| Formula | Space group | System | measured | Method | Remark | Surface energy γ [J/m2] |
|---|---|---|---|---|---|---|
| TiN (titanium mononitride) | - | (001) surface plane, 8.4 Å thick | - | PBE | doubtful: it includes the strain energy of another functional's geometry | 1.24 |
| FeTeS | Pmn21, orthorhombic | (010) surface plane, 19.4 Å thick | - | r²SCAN | doubtful | 1.41 |
| strontium copper oxide Sr2CuO4 | I4/mmm, tetragonal | (001) surface plane, 18.1 Å thick | - | PBE | doubtful: it includes the strain energy of another functional's geometry | 0.43 |
| lithium manganese cobalt arsenide Li2MnCoAs2 | P-4m2, tetragonal | (001) surface plane, 6.2 Å thick | - | LDA | doubtful: it includes the strain energy of another functional's geometry | 0.45 |
| tantalum vanadium nitride TaVN2 | Imm2, orthorhombic | (100) surface plane, 4.3 Å thick | - | r²SCAN | doubtful: it includes the strain energy of another functional's geometry | 3.47 |
| AgPS3 | C2/m, monoclinic | (010) surface plane, 10.1 Å thick | - | PBEsol | - | 0.26 |
| sodium silver oxide NaAgO | F-43m, cubic | (110) surface plane, 8.1 Å thick | - | SevenNet-l3i5 (machine-learned potential) | - | 0.18 |
| AlCu | R-3m | (10-11) surface, 9.6 Å film | - | MACE-MPA-0 (machine-learned potential) | - | 0.93 |
| Sr2FeO3Cl | P4/nmm, tetragonal | (100) surface plane, 5.8 Å thick | - | MACE-MPA-0 (machine-learned potential) | not the ground state | 0.82 |
| RuCoGeSi | P21 | (001) surface, 9.4 Å film | - | LDA | doubtful: it includes the strain energy of another functional's geometry | 2.32 |
| ZnSe (zinc(II) selenide) | - | (110) surface plane, 12.0 Å thick | surface energy = 0.6 J/m² ((110) face, fracture energy, fracture experiments) | SevenNet-l3i5 (machine-learned potential) | - | 0.36 |
| sanmartinite (zinc tungstate) | - | (001) surface plane, 7.4 Å thick | - | PET-OMAD-S (machine-learned potential) | - | 1.16 |
| MoC (molybdenum monocarbide) | P63/mmc, hexagonal | (10-10) surface plane, 10.1 Å thick | - | PBE | - | 2.15 |
| hexagonal molybdenum disilicide | - | (0001) surface plane, 4.4 Å thick | - | PBE | - | 2.04 |
| HfNi3 intermetallic | R-3m, rhombohedral | (0001) surface plane, 19.0 Å thick | - | SevenNet-0 (machine-learned potential) | - | 1.80 |
| B11 TiCu | - | (001) surface plane, 17.5 Å thick | - | rev-vdW-DF2 | doubtful: it includes the strain energy of another functional's geometry | 2.80 |